- orthorhombic ThCuFrS3 (No. 63): hybrid DFT (HSE06) calculated energy band gap 2.93 eV
- C8H14ClNO (P21): r2SCAN+rVV10 shifted to the HSE06 gap optical absorption edge at 1 μm⁻¹ (direct transitions only) 5.06 eV, calculated absorption onset relative to the band gap 0.00 eV, optical absorption edge at 10 μm⁻¹ (direct transitions only) 5.12 eV, optical absorption coefficient for vertical transitions at a wavelength of 589 nm 0.00 per μm, ideal solar cell efficiency for a 0.5 μm thick absorber with direct absorption only 0.0 %
- tetragonal MnLiCsS2 (No. 119): DFT (r2SCAN) ab-plane effective electron mass 1.4 m0, electron effective mass along [001] 7.2 m0
- ecandrewsite (TiZnO3): hybrid DFT (HSE06) calculated energy band gap 4.77 eV [lab value: band gap 3.06 eV]
- monoclinic CrLa2O6 (No. 15): DFT (r2SCAN) elastic stiffness constant C44 64.7 GPa, elastic stiffness constant C55 38.9 GPa, elastic stiffness constant C66 32.3 GPa, elastic stiffness constant C15 -13.2 GPa, elastic stiffness constant C25 7.9 GPa, elastic stiffness constant C35 7.9 GPa
- Na2ZnCl4 (Pnma): DFT (r2SCAN) elastic stiffness constant C11 25.3 GPa, elastic stiffness constant C12 13.4 GPa, elastic stiffness constant C13 14.4 GPa, elastic stiffness constant C22 26.7 GPa, elastic stiffness constant C23 14.8 GPa, elastic stiffness constant C33 41.8 GPa
- tetragonal SnGa2Mg2 (No. 127): DFT (r2SCAN) average partial charge on magnesium by Bader partitioning 1.53 e, average partial charge on gallium by Bader partitioning -1.28 e, average partial charge on tin by Bader partitioning -0.51 e
- tetragonal Ga3Cu4PtLa2 (No. 115): DFT (r2SCAN) Cu 3d PDOS per atom integrated over occupied states 9.7, band center ε_3d − E_F of occupied Cu states -3.20 eV, Ga 4s PDOS per atom integrated over occupied states 1.3, band center ε_4s − E_F of occupied Ga states -6.44 eV, Ga 4p PDOS per atom integrated over occupied states 2.5, band center ε_4p − E_F of occupied Ga states -2.48 eV
- tetragonal NiCaGe (No. 129): DFT (r2SCAN) N_3d(E_F) of Ca in states/(eV·Ca atom) 0.47, N_3d(E_F) of Ni in states/(eV·Ni atom) 0.85, N_4s(E_F) of Ge in states/(eV·Ge atom) 0.025, N_4p(E_F) of Ge in states/(eV·Ge atom) 0.58
- monoclinic NbNiCsO2F4 (No. 5): r2SCAN+U Cs 5p PDOS per atom integrated over occupied states 6.0, barycentre of the filled part of the Cs 5p band referenced to the valence band edge E_v -6.26 eV, Ni 3d PDOS per atom integrated over occupied states 8.1, barycentre of the filled part of the Ni 3d band referenced to the valence band edge E_v -1.80 eV, Nb 4d PDOS per atom integrated over occupied states 2.4, barycentre of the filled part of the Nb 4d band referenced to the valence band edge E_v -3.77 eV
- orthorhombic SnAu2Mg (No. 63): DFT (r2SCAN) density of states at the Fermi energy including spin-orbit interaction 0.33 per eV per atom
- monoclinic GdI3O9 (No. 14): DFT (r2SCAN) electron m* at 17° relative to [101] 3.0 m0, m_e*[010] 3.4 m0, electron m* at 17° relative to [10−1] 6.2 m0